Computed values

CsMnF₄·2H₂O (C2/c, monoclinic) | r²SCAN+U | pressure coefficient of the band gap dE_g/dP: -82.9 meV/GPa | computed derivative of the band gap with respect to ln V: 1.67 eV | computed logarithmic volume derivative of the minimum direct bandgap: 1.67 eV | relative change in magnetic moment per unit volumetric strain, (dM/M)/(dV/V): 0.02 | bulk modulus of elasticity: 20.2 GPa
Co₈Ni₃ (C2/m, monoclinic) | r²SCAN | product of resistivity and electron mean free path along the least favourable axis: 8.62 ×10⁻¹⁶ Ω m² | current spin polarisation P: 65 %
Bi₂NiGaO₆ (R3, rhombohedral) | r²SCAN+U | average net Bader charge per Bi atom: 2.04 e | average net Bader charge per Ni atom: 1.35 e | average net Bader charge per Ga atom: 1.98 e | average net Bader charge per O atom: -1.24 e
Ba₄BiPBr₂ (P2/m, monoclinic) | r²SCAN+rVV10 shifted to the HSE06 gap | computed E_onset − E_g: 0.11 eV | photon energy at which the direct absorption coefficient reaches 10 μm⁻¹: 2.09 eV | direct optical absorption coefficient α at λ = 589 nm: 10 per μm | photovoltaic efficiency limit of a 0.5 μm film from direct optical transitions: 29.3 %
Sc₂Pd₂Si₃ (Cmcm, orthorhombic) | r²SCAN | volume: 16.4 Å^3/atom
Ru₂Sb₂O₇ (Fd-3m, cubic) | r²SCAN | EFG tensor eigenvalue V_zz for Ru: -2.53 ×10²¹ V/m² | ruthenium electric field gradient (EFG) asymmetry parameter: 0.00 | unsigned quadrupole coupling constant (QCC) of Ru: 28.1 MHz | Ru NQR frequency ν_NQR (highest line): 8.43 MHz | EFG tensor eigenvalue V_zz for Sb: 6.42 ×10²¹ V/m² | antimony electric field gradient (EFG) asymmetry parameter: 0.00
K₃YAc₂Se₆ (C2/m, monoclinic) | r²SCAN+rVV10 | energy above the convex hull: 18 meV per atom | cohesive energy (E_coh): 4.65 eV per atom | theoretical density: 4.87 g cm⁻³ | formation enthalpy with spin-orbit coupling: -2.064 eV per atom
lead uranate (C2/c, monoclinic) | r²SCAN | electron occupation of the 5f subshell per uranium atom: 2.5 | occupied U 5f band center relative to the valence band maximum: -1.80 eV | electron occupation of the 2p subshell per oxygen atom: 4.6 | occupied O 2p band center relative to the valence band maximum: -2.09 eV
Ca4BiNTe (Cmcm) | r²SCAN+rVV10 shifted to the HSE06 gap | index of refraction for a-polarized light (589 nm): 3.21 | refractive index n along [010] at λ = 589 nm: 3.06 | refractive index at 589 nm for light polarized along c: 3.24
Ca₂BN₂ (I4/mmm, tetragonal) | r²SCAN (remark: metallic, and in good metals electrons carry most of the heat) | ratio of bulk modulus to shear modulus: 4.58 | longitudinal wave velocity: 6.10 km/s | shear sound velocity: 2.51 km/s | Debye-averaged speed of sound: 2.84 km/s | Debye temp.: 322 K | minimum lattice thermal conductivity: 0.90 W m-1 K-1
LaPd₇Zn₅ (Imm2, orthorhombic) | r²SCAN | imaginary part of the dielectric constant due to interband transitions at 3 eV: 13 | imaginary part of the dielectric constant due to interband transitions at 5 eV: 5.9
Li₄FeO(PO₄)₂ (C2/m, monoclinic) | r²SCAN+U | E_f: -2.35 eV per atom